DFT results

When a (001) slab of tetragonal Co2Ge2Pr (I4/mmm) is calculated with r2SCAN meta-GGA (remark: on the Pr side of (001), nearest to Pr), the dissociative chemisorption energy of CH4 with fragments on neighbouring sites at the r²SCAN level is 0.28 eV.
When a (001) slab of tetragonal Ni2Pb2ScZr (P-4m2) is calculated with r2SCAN meta-GGA (remark: on the second side of (001), nearest to Ni), the dissociative chemisorption energy of CH4 with fragments on neighbouring sites at the r²SCAN level is -0.59 eV.